PET-OMat-S (machine-learned potential) run on HfNb2WC3 (space group R3m), at 3 GPa finished: average volume per atom = 12.5 Å3/atom
MACE-MPA-0 (machine-learned potential) run on ZrCo₆Si₆ (space group P6/mmm, no. 191) finished: average volume per atom = 12.1 Å3/atom
HSE run on Pb₂ScBiO₆ (space group R3̄, no. 148), -0.75% uniaxial strain along [0001] finished: average volume per atom = 14.0 Å3/atom
r²SCAN run on ScRh₄In₃ (space group R3̄m, no. 166) finished: average volume per atom = 16.4 Å3/atom
PET-OMat-S (machine-learned potential) run on BaSrCaLaTe₄ (space group P2/m, no. 10) finished: average volume per atom = 36.7 Å3/atom
rev-vdW-DF2 run on ZrMo₃S₈ (space group Imm2, no. 44), +2% biaxial strain in the (010) plane finished: average volume per atom = 19.3 Å3/atom
GGA-PBEsol run on HfZr₂N (space group Cmc2₁, no. 36), -1.5% biaxial strain in the (010) plane finished: average volume per atom = 17.0 Å3/atom
r²SCAN run on InAlWO₆ (space group P3̄1c, no. 163), +1.2% biaxial strain in the (11-20) plane finished: average volume per atom = 11.2 Å3/atom